Computed values

- BaNi2Ga2 (space group I4/mmm): vdW-DF-cx (remark: doubtful: it relaxed to a cell whose proportions differ from the given one's by over 8%) formation energy from the elements -0.23 eV/atom
- Ba2SrPbPt2O6 (space group Cm, monoclinic), -1.6% biaxial strain in the (010) plane: SevenNet-l3i5 (machine-learned potential) mean atomic volume 16.8 A^3/atom
- Al3AsSb2 (space group P3m1, trigonal): PET-OMat-S (machine-learned potential) formation energy from the elements -0.23 eV/atom
- CsSnSe3 (space group P-1, triclinic): DFT-HSE06 calculated minimum direct band gap 2.235 eV
- Fe2RuCo3Ga6 (space group C2/m, monoclinic): SevenNet-l3i5 (machine-learned potential) G_VRH 46.87 GPa, E_VRH 128.0 GPa, maximum zone-centre vibrational frequency of the computational cell 275.3 cm^-1, Poisson's ratio νH in the Hill approximation 0.366, longitudinal wave velocity of the polycrystalline aggregate 5.000 km s⁻¹, aggregate shear-wave velocity VS 2.300 km s⁻¹
- TiAgAl2 (space group P4mm, tetragonal): DFT-r2SCAN bulk modulus 109 GPa
- CeSnO4 (space group P4/nmm, tetragonal), 2 + 2 superlattice: DFT-PBEsol electron band mass 0.29 m_e
- CrCo5 (space group P4/mmm, tetragonal): AM05 (remark: doubtful: it includes the strain energy of another functional's geometry) formation energy from the elements 0.07 eV/atom